With optB88-vdW, we obtain for orthorhombic CBrF₃ (Cmc2₁, orthorhombic) (lattice fixed to that of CClF₃) a calculated band gap of 4.6 eV.
With r2SCAN meta-GGA, we obtain for triclinic MgGa₂S₂Se₂ (P1, triclinic) a calculated band gap of 2.8 eV.